First-principles data

formula & symmetry & system & theory & result \\
\hline
Ca4PdIn & C2/c & - & r²SCAN+SOC & N(E) within ~0.4 eV of EF 0.619 states/eV per atom \\
AgCu₂BiF₈ & #82 & neutral vacant F site (Va(F)) (site 1 of 2), 24-atom cell, from the pure elements & SevenNet-l3i5 (machine-learned potential) & ΔEf 2.15 eV \\